DFT results

crystal; symmetry; system; method; result
ZrPtAu2; Pmmn; (100) surface; r²SCAN; workfunction 4.7 eV
Zn2NF; I-42d; -; r2SCAN+rVV10; formation energy per atom -1.0 eV per atom
silver scandium hafnium oxide AgScHfO4; Pmc21; -; r²SCAN; formation energy per atom -3.0 eV per atom
BaSrH4; P4/mmm; -; HSE06; computed band gap 1.7 eV
thorium cobalt silicide Th7Co4Si9; P-6; -; r²SCAN; B0 105 GPa
La3CuON2; P4/mmm; -; r²SCAN; total magnetic moment per atom 0.0 μB/atom
ZnGa2SiAs4; I-42m; -; HSE06; volume 22 Å3/atom
LiV2SbOF14; Cc; -; r2SCAN+U+rVV10; B0 20 GPa